compound, space group, case, functional, remark, net magnetic moment [μB/atom], measured
hcp Co, -, "(10-10) face, 6.5 Å thick layer", PBEsol, -, 1.72, -
bcc Fe, "Im-3m, #229", -, PBE, -, 2.16, saturation moment per atom 2.2 μB (bcc)
orthorhombic WVO4, "Cmmm, #65", "(010) face, 3.4 Å thick layer", PBE, -, 0.43, -
rhombohedral PtFe, "R-3m, #166", "(10-10) face, 5.5 Å thick layer", PBE, -, 1.72, -
fct CoPt, -, "(110) face, 9.5 Å thick layer", PBE, -, 1.20, -
orthorhombic ScFeRh, "Imma, #74", -, PBE, -, 0.70, -
orthorhombic CoNi2Al3, "Cmmm, #65", "(010) face, 12.3 Å thick layer", PBE, -, 0.00, -
L10 NiPt, "P4/mmm, #123", -, WC, -, 0.51, "NiPt (disordered, Fm-3m): saturation moment per atom 0.25 μB (disordered, vibrating sample magnetometer)"
tetragonal HfCoNiSi2, "I-4m2, #119", -, RPBE, -, 0.11, -
FeNiB, Fmmm, "(110) surface, 7.1 Å film", PBEsol, -, 0.73, -
orthorhombic Cu2MnSn, "Ama2, #40", "(100) face, 6.4 Å thick layer", PBEsol, not the ground state, 0.89, -
tetragonal Ti2CrN3, "I4/mmm, #139", -, LDA, -, 0.34, -
orthorhombic Fe2Co, "Fmmm, #69", -, PBEsol, -, 2.22, -
monoclinic CoCu, "C2/m, #12", -, AM05, -, 0.76, -
monoclinic HfVS4, "Pc, #7", -, PBEsol+U, -, 0.18, -
trigonal VSe2, "P-3m1, #164", "two-dimensional (2D) nanosheet, 1 layer thick", r2SCAN, -, 0.33, -